Simulation summary

At the DFT (PBEsol) level, TiTaVSi₆ in No. 3 (+2% biaxial strain in the (100) plane, other dimensions held) shows an electronic density of states near the Fermi level (within about 0.2 eV) of 0.318 states/eV per atom, a ΔE vs. the undeformed cell of 15.25 meV atom⁻¹ and an average in-plane normal stress (+ tensile, − compressive) of 8.744 GPa.